Simulation summary

PBEsol run on Hf3Si (Pm-3m) finished: electron-phonon coupling constant λ = 0.782, electrons' mean free path at 300 K = 3.102 nm
PBEsol run on Mg3La (Fm-3m) finished: electron-phonon coupling constant λ = 0.285, electrons' mean free path at 300 K = 8.468 nm